Simulation summary

Task: estimate the HSE06 result for the La$_{\mathrm{Hf}}$–Ta$_{\mathrm{Hf}}$ pair in o-hafnium(IV) oxide (space group Pca2$_{1}$) (remark: the host may rearrange around La_Hf–Ta_Hf(+2); shallow levels aren't counted).
Answer: highest stable charge 2 e

Task: estimate the HSE06 result for the B$_{\mathrm{Al}}$–Va$_{\mathrm{Al}}$ pair in 2H-aluminium nitride (remark: B_Al–v_Al(+3) can rearrange into a lower defect; the host may rearrange around B_Al–v_Al(+3); B_Al–v_Al can rearrange into a lower defect; shallow levels aren't counted).
Answer: highest stable charge 3 e

Q: What does HSE06 give for the Pt$_{\mathrm{Si}}$–Si$_{\mathrm{i}}$ pair in c-elemental silicon (remark: Pt_Si–Si_i(+1) has rearranged away from the named sites; shallow levels aren't counted)?
A: The highest stable charge is 1 e.

Q: What does HSE06 give for the Hf$_{\mathrm{Zr}}$–Si$_{\mathrm{Zr}}$ pair in baddeleyite (zirconium(IV) oxide) (remark: shallow levels aren't counted)?
A: The highest stable charge is 1 e.

Q: What does HSE06 give for the Mg$_{\mathrm{Ti}}$–H$_{\mathrm{i}}$ pair in rutile titanium(IV) oxide (remark: sensitive to the host's soft mode; the host may rearrange around Mg_Ti–H_i(+2); shallow levels aren't counted)?
A: The highest stable charge is 2 e.

Task: estimate the HSE06 result for an O$_{\mathrm{N}}$ center in Si$_{2}$N$_{2}$O (disilicon dinitride oxide) (space group Cmc2$_{1}$) (remark: shallow levels aren't counted).
Answer: highest stable charge 1 e

Q: What does HSE06 give for the Sr$_{\mathrm{Hf}}$–Ta$_{\mathrm{Hf}}$ pair in ordered Hf$_{0.5}$Zr$_{0.5}$O$_{2}$ (space group Pc) (an ordered alloy) (remark: the host may rearrange around Sr_Hf–Ta_Hf(+2); shallow levels aren't counted)?
A: The highest stable charge is 2 e.

Task: estimate the HSE06 result for the Cd$_{\mathrm{Ga}}$–O$_{\mathrm{P}}$ pair in zinc-blende gallium monophosphide (space group F$\bar{4}$3m) (remark: shallow levels aren't counted).
Answer: highest stable charge 0 e and lowest stable charge -2 e

Task: estimate the HSE06 result for the Cl$_{\mathrm{C}}$–C$_{\mathrm{i}}$ pair in 4H-carborundum (remark: Cl_C–C_i(+1) has rearranged away from the named sites; shallow levels aren't counted).
Answer: highest stable charge 1 e

Q: What does HSE06 give for B on N's site next to a vacancy of N in h-BN (space group P63/mmc) (remark: shallow levels aren't counted)?
A: The highest stable charge is 1 e.

Task: estimate the HSE06 result for a Re$_{\mathrm{W}}$ center in 2H-tungsten(IV) selenide (remark: the donor level of Re_W is probably too deep; shallow levels aren't counted).
Answer: highest stable charge 1 e and lowest stable charge -1 e

Task: estimate the HSE06 result for W on In's site next to a vacancy of Zn in InGaZnO4 (space group P2/m) (an ordered alloy) (remark: shallow levels aren't counted).
Answer: highest stable charge 2 e and lowest stable charge 0 e

Q: What does HSE06 give for the Mg$_{\mathrm{Al}}$–Mg$_{\mathrm{Al}}$ pair in α-aluminum(III) oxide (remark: the host may rearrange around Mg_Al–Mg_Al(+2); shallow levels aren't counted)?
A: The highest stable charge is 2 e.

Task: estimate the HSE06 result for the Sc$_{\mathrm{Mg}}$–Va$_{\mathrm{O}}$ pair in MgO (magnesium monoxide) (space group Fm$\bar{3}$m) (remark: shallow levels aren't counted).
Answer: highest stable charge 3 e and lowest stable charge 0 e

Q: What does HSE06 give for the In$_{\mathrm{Ga}}$–Va$_{\mathrm{O}}$ pair in beta-gallium sesquioxide (space group C2/m) (remark: shallow levels aren't counted)?
A: The highest stable charge is 2 e and the lowest stable charge is 0 e.

Task: estimate the HSE06 result for Si on Ga's site next to a vacancy of Ga in zinc-blende GaAs (space group F-43m) (remark: shallow levels aren't counted).
Answer: highest stable charge 0 e and lowest stable charge -2 e

Task: estimate the HSE06 result for the Ag$_{\mathrm{Zn}}$–Si$_{\mathrm{Zn}}$ pair in wurtzite zinc monoxide (remark: shallow levels aren't counted).
Answer: highest stable charge 2 e and lowest stable charge 1 e

Q: What does HSE06 give for the N$_{\mathrm{S}}$–Ta$_{\mathrm{W}}$ pair in tungstenite (tungsten(IV) sulfide) (space group P6$_{3}$/mmc) (remark: shallow levels aren't counted)?
A: The highest stable charge is 0 e and the lowest stable charge is -2 e.

Q: What does HSE06 give for the F$_{\mathrm{O}}$–F$_{\mathrm{O}}$ pair in cubic yttrium sesquioxide (space group Ia$\bar{3}$) (remark: shallow levels aren't counted)?
A: The highest stable charge is 2 e and the lowest stable charge is -2 e.

Q: What does HSE06 give for a P$_{\mathrm{Te}}$ center in sphalerite-type cadmium(II) telluride (remark: the host may rearrange around P_Te(+1); shallow levels aren't counted)?
A: The highest stable charge is 1 e.

Q: What does HSE06 give for the S$_{\mathrm{O}}$–K$_{\mathrm{i}}$ pair in α-quartz silicon(IV) oxide (space group P3$_{2}$21) (remark: S_O–K_i(+2) is lower with its parts further apart; shallow levels aren't counted)?
A: The highest stable charge is 2 e.

Task: estimate the HSE06 result for the H$_{\mathrm{i}}$–H$_{\mathrm{i}}$ pair in α-beryllium monoxide (remark: shallow levels aren't counted).
Answer: highest stable charge 2 e and lowest stable charge -2 e

Task: estimate the HSE06 result for La on Hf's site next to Ti on Hf's site in HfSiO4 (space group I41/amd) (remark: shallow levels aren't counted).
Answer: highest stable charge 2 e and lowest stable charge -3 e

Task: estimate the HSE06 result for the Te$_{\mathrm{As}}$–Va$_{\mathrm{As}}$ pair in CuAu-I ordered In$_{0.5}$Ga$_{0.5}$As (space group P$\bar{4}$m2) (an ordered alloy) (remark: shallow levels aren't counted).
Answer: highest stable charge 2 e and lowest stable charge 0 e

Q: What does HSE06 give for interstitial H in β-Si3N4 (space group P63/m) (remark: shallow levels aren't counted)?
A: The highest stable charge is 1 e and the lowest stable charge is -1 e.

Task: estimate the HSE06 result for the N$_{\mathrm{C}}$–Sn$_{\mathrm{C}}$ pair in diamond (carbon) (remark: shallow levels aren't counted).
Answer: highest stable charge 1 e and lowest stable charge -1 e

Task: estimate the HSE06 result for the As$_{\mathrm{Ge}}$–Va$_{\mathrm{Ge}}$ pair in diamond-cubic germanium (space group Fd$\bar{3}$m) (remark: shallow levels aren't counted).
Answer: highest stable charge 0 e and lowest stable charge -3 e

Q: What does HSE06 give for the C$_{\mathrm{S}}$–Re$_{\mathrm{Mo}}$ pair in 2H-moly disulfide (remark: shallow levels aren't counted)?
A: The highest stable charge is 1 e and the lowest stable charge is -1 e.

Q: What does HSE06 give for Li on Ga's site next to interstitial F in wurtzite GaN (space group P63mc) (remark: Li_Ga–F_i(+1) can rearrange into a lower defect; Li_Ga–F_i can rearrange into a lower defect; shallow levels aren't counted)?
A: The highest stable charge is 1 e.

Q: What does HSE06 give for the Sn$_{\mathrm{Ge}}$–Va$_{\mathrm{Ge}}$ pair in zinc-blende Si$_{0.5}$Ge$_{0.5}$ (an ordered alloy) (remark: Sn_Ge–v_Ge(0) can rearrange into a lower defect; shallow levels aren't counted)?
A: The highest stable charge is 0 e.

Q: What does HSE06 give for the Mg$_{\mathrm{In}}$–Va$_{\mathrm{O}}$ pair in c-diindium trioxide (remark: shallow levels aren't counted)?
A: The highest stable charge is 2 e and the lowest stable charge is 1 e.

Q: What does HSE06 give for a Ga$_{\mathrm{Sn}}$ center in tetragonal rutile tin(IV) oxide (remark: shallow levels aren't counted)?
A: The highest stable charge is 1 e and the lowest stable charge is -1 e.